DFT results

formula, symmetry, case, functional, remark, result
4H-SiC(0001) surface with one OH bonded to each topmost Si atom, -, "I atom (bonded to Hf; one of 4 alike) of intact adsorbed HfI4, coverage 1.02 per nm²", r²SCAN on r²SCAN+rVV10 geometries, an idealized termination, "Bader charge of I (ground state) -0.52 e; Bader charge of I (with the core hole, counting its charge) 0.11 e; adsorbate's gain of Bader electrons with the core hole (which overstates the charge transfer) 0.16; range of the initial-state I 3d5/2 shifts over the like atoms (highest less lowest) 0.10 eV"
oxygen vacancy near the a-HfO₂/a-In₃GaZn₂O₈ interface, -, "2.5 Å into the amorphous In3GaZn2O8 from interface 1, at a site bonded to 3 In + 1 Zn", TASK, one site in one model; a metastable level in HSE06; the glass itself may hold the carrier; a lower structure may be missing; the same calculation in HSE06 missed its lab check, transition level above valence band of amorphous In3GaZn2O8 (+2/+1) 1.71 eV
bare Mo(110) slab, -, "reaction MoCl5 → MoCl4* + Cl* at a full inhibitor layer of (dimethylamino)trimethylsilane (bound by SiMe3(NMe2) → SiC5H14N* + ½ H2; 2.0 per nm²), less one molecule per cell,, 1.54 nm² cell", rev-vdW-DF2//r²SCAN+rVV10, not checked against measurements, reaction energy (from the separated reactants to the adsorbed products) -6.86 eV
diamond cubic silicon, Fd-3m, "interstitial K atom, charge +1", PBEsol, -, distance from K to Si (the 4 nearest Si) 2.57 Å; stretching force constant between K and Si (the 4 nearest Si) 6.2 eV/Å²; distance from K to Si (the 5th to 10th nearest Si) 2.82 Å; stretching force constant between K and Si (the 5th to 10th nearest Si) 3.3 eV/Å²
[Al(N(CH₃)₂)2Cl] adsorbed on a γ-TiAl(110) slab terminated by Al atoms, -, -, optB88-vdW//rev-vdW-DF2, the same calculation in rev-vdW-DF2 missed its lab check on binding energies, harmonic free energy of adsorption at 10 Pa (200 °C) -1.29 eV; harmonic free energy of adsorption at 10 Pa (300 °C) -0.97 eV; harmonic free energy of adsorption at 10 Pa (400 °C) -0.66 eV
N_O in an amorphous-SiO₂ stack between Mo(110) electrodes carrying 1.8×10¹⁴ additional O per cm², -, "1.5 Å from the electrode's outer plane at interface 1, at a site bonded to 2 Mo + 1 Si, 8.9×10¹³ per cm²", HSE06, one site in one model; includes a wider rearrangement of the stack; only its sign was checked against measurements, shift of the electron barrier (positive if the effective work function rises) -0.02 eV
polar orthorhombic (Pca21) Hf0.5Zr0.5O2 with C on 6.25% of the cation sites, -, "stress-free, one quasi-random Hf15Zr15C2O64 cell", r²SCAN+rVV10, -, density 7.885 g/cm³; effective polar phonon frequency 318 cm-1
pair of neutral Cl and Y atoms in vacuum, -, "lowest electronic state found, relative to the separate atoms", scalar-relativistic r²SCAN, not checked against measurements, interaction energy (0.5 Å apart) 1249.2 eV; interaction energy (0.6 Å apart) 715.6 eV; interaction energy (0.7 Å apart) 447.0 eV; interaction energy (0.8 Å apart) 292.2 eV; interaction energy (0.9 Å apart) 192.6 eV; interaction energy (1 Å apart) 126.1 eV
phosphorus-substituted Al₀.₆₇Sc₀.₃₃N in the wurtzite structure at an anion-site concentration of 2.08%, -, "stress-free, one quasi-random Al32Sc16PN47 cell", r²SCAN+rVV10, -, mean Born effective charge of P (perpendicular to c) -1.82 e; mean Born effective charge of P (along c) -2.74 e
amorphous InGaZnO4 of low density (5.24 g/cm³), -, "Zn atom (bonded to 4 O at 1.86 to 2.12 Å), defect-free, quenched sample 3", LAK on r²SCAN geometries, such values missed their lab check; a learned potential made the glass, quadrupole coupling C_Q of ⁶⁷Zn 26.3 MHz
Al(CH3CH(CH2)CH3)2(iPr-amd) adsorbed on Al/Ni-terminated NiAl(110), -, "iPr-amd: N,N'-diisopropylacetamidinate", rev-vdW-DF2, this method missed its lab check, "adsorption energy (negative if bound) -1.10 eV; formation energy (against Al(s), CH4(g), NH3(g) and H2(g)) 9.40 eV"
gaseous SiCl(NCMe), -, name: (acetonitrile)chlorosilicon, ωB97M-V//ωB97X-D3(BJ), not checked against measurements, adiabatic ionization energy 5.94 eV